According to ωB97X-D3(BJ), the gas-phase protolysis IrCp(CO)2 + N2H4 → Ir(NH2NH)(CO)2 + CpH has a R_Ir–C (reacting bond in reactant 1) of 2.24 angstrom, an Ir-C Mayer BO (reacting bond, reactant 1) of 1.81, a Hirshfeld charge of Ir in the first reactant of 0.04 e, a d(H–N) of the reacting bond in the second reactant of 1.02 angstrom and a Mayer's bond order for the reacting hydrogen-nitrogen bond in the second-listed reactant of 0.99.
According to ωB97X-D3(BJ), gaseous IrMeF2 (name: difluoro(methyl)iridium) has a distance between Ir and C of 2.013 angstrom, a distance from the iridium centre to a ligand fluorine atom of 1.848 angstrom, a smallest C–Ir–F valence angle of 94 °, a widest angle at iridium between Ir–C and Ir–F bonds of 96 ° and a fluorine–iridium–fluorine angle of 169 °.
At the ωB97X-D3(BJ) level, the transition state of the gas-phase protolysis Ir(MeCp)(cod) + HI → Ir(cod)I + MeCpH (singlet path; MeCpH: 1-methylcyclopentadiene, cod: 1,5-cyclooctadiene) shows a length of the breaking Ir–C bond of 2.21 angstrom, a MBO of the breaking Ir–C bond of 1.88, a length of the breaking H–I bond of 2.50 angstrom, a MBO of the breaking H–I bond of 0.20, a r(Ir–I) for the bond being formed of 4.02 angstrom and a Mayer bond order (MBO) of the Ir–I bond being formed of 0.12.
According to ωB97X-D3(BJ), the product complex for the gas-phase protonolysis reaction Ir(CH2CHCH2)(CO)3 + N2H4 → Ir(NH2NH)(CO)3 + CH3CHCH2 (S = 0) has a scissile Ir–C bond distance of 2.15 angstrom, a MBO of the Ir–C bond that breaks in the reaction of 1.25, a scissile H–N bond distance of 2.37 angstrom, a MBO of the H–N bond that breaks in the reaction of 0.00, an Ir–N separation for the bond created by the reaction of 2.08 angstrom and an iridium-nitrogen bond order from Mayer analysis for the bond that the reaction forms of 0.73.
At the ωB97X-D3(BJ) level, the gas-phase ligand exchange IrCp(CO)2 + Al(CH3)3 → Ir(CH3)(CO)2 + Al(CH3)2Cp shows a R_Ir–C (reacting bond in reactant 1) of 2.24 angstrom, an Ir-C Mayer BO (reacting bond, reactant 1) of 1.81, a Hirshfeld charge of Ir in the first reactant of 0.04 e, a d(Al–C) of the reacting bond in the second reactant of 1.96 angstrom, a Mayer's bond order for the reacting aluminum-carbon bond in the second-listed reactant of 1.05 and a Hirshfeld atomic charge q(Al) in the second reactant of 0.59 e.
At the ωB97X-D3(BJ) level, the gas-phase silylation Ir(MeCp)(chd) + SiH4 → Ir(SiH3)(chd) + MeCpH (MeCpH: 1-methylcyclopentadiene, chd: 1,3-cyclohexadiene) shows a R_Ir–C (reacting bond in reactant 1) of 2.18 angstrom, an Ir-C Mayer BO (reacting bond, reactant 1) of 2.12, a Hirshfeld charge of Ir in the first reactant of 0.15 e, a d(H–Si) of the reacting bond in the second reactant of 1.48 angstrom and a Mayer's bond order for the reacting hydrogen-silicon bond in the second-listed reactant of 0.96.